First-principles data

Task: estimate the r2SCAN+U and HSE06 result for betaII-dilithium manganese silicate.
Answer: largest longitudinal piezoelectric stress constant 0.95 C/m2, maximum longitudinal piezoelectric strain coefficient 9.3 pC/N, largest shear piezoelectric modulus d 11.8 pC/N, magnitude of the piezoelectric charge constant under hydrostatic pressure 1.2 pC/N, effective g_33 along the optimum direction 123 mV m/N and highest thickness coupling coefficient k_t² 8.5 %

Q: What does r2SCAN+rVV10 and r2SCAN give for Ag2HgSiTe2Se2 (space group C2)?
A: The largest longitudinal piezoelectric stress constant is 0.48 C/m2, the maximum longitudinal piezoelectric strain coefficient is 27.6 pC/N, the effective g_33 along the optimum direction is 155 mV m/N, the highest thickness coupling coefficient k_t² is 3.2 %, the largest thin-film piezoelectric coefficient e_31,f is 0.84 C/m2 and the energy-harvesting figure of merit FOM_max is 4.4 GPa.